Computed values

| crystal | space group | method | result |
|---|---|---|---|
| PbTi(BO3)2 | R-3, no. 148 | r²SCAN | ΔHf -2.58 eV/atom |
| Sr6MgIn5 | Immm, no. 71 | r²SCAN | ΔHf -0.47 eV/atom |
| YAu4Al3 | P4/mmm, no. 123 | r²SCAN | C_abs/V of a small sphere in water (400–700 nm) 19 μm²/μm³; C_abs/V of a small sphere in water (700–1350 nm) 3.2 μm²/μm³ |
| AgBi5Te8 | F-43m, no. 216 | r2SCAN with spin–orbit coupling | energy separation of the spin-split valence bands 39 meV; conduction-electron spin splitting 260 meV; conduction-band spin-splitting coefficient α 1.9 eV Å |
| TiOF (titanium(III) oxyfluoride) | P41212, no. 92 | r2SCAN+U | mean local plus induced spin moment per Ti atom 1 μ_B |
| Fe8Ir | I4/mmm | r²SCAN | ε2 at 0.5 eV excluding the intraband (Drude) term 58; ε2 at 0.75 eV excluding the intraband (Drude) term 39; ε2 at 1 eV excluding the intraband (Drude) term 33; ε2 at 1.25 eV excluding the intraband (Drude) term 27; ε2 at 1.5 eV excluding the intraband (Drude) term 24; ε2 at 2 eV excluding the intraband (Drude) term 19 |
| Mg2AgIn2 | Amm2, no. 38 | r²SCAN | product of resistivity and electron mean free path along the least favourable axis 11.6 ×10⁻¹⁶ Ω m² |
| Pd5Zn2In | I4/mmm, no. 139 | r²SCAN | real part of the relative permittivity at 633 nm -9.4; imaginary part of the relative permittivity at 633 nm 20 |
| Y3NS2 | P-3m1 | r²SCAN | ε2 at 0.5 eV excluding the intraband (Drude) term 69; ε2 at 0.75 eV excluding the intraband (Drude) term 24; ε2 at 1 eV excluding the intraband (Drude) term 7.8; ε2 at 1.25 eV excluding the intraband (Drude) term 3.7; ε2 at 1.5 eV excluding the intraband (Drude) term 2.0; ε2 at 2 eV excluding the intraband (Drude) term 1.4 |
| DyTmO2(CN2) | P3m1, no. 156 | r²SCAN | valence-band hole effective mass within the ab plane 2.7 mₑ; hole effective mass along the c axis 3.5 mₑ |
| Na2Mn2(C2O4)(SO3)2·2H2O | C2/c, no. 15 | r2SCAN+U+rVV10 | elastic tensor component C46 -7.8 GPa |
| Pd8Sb2Se | C2/m, no. 12 | r²SCAN | ε2 at 3 eV excluding the intraband (Drude) term 11; ε2 at 5 eV excluding the intraband (Drude) term 6.0 |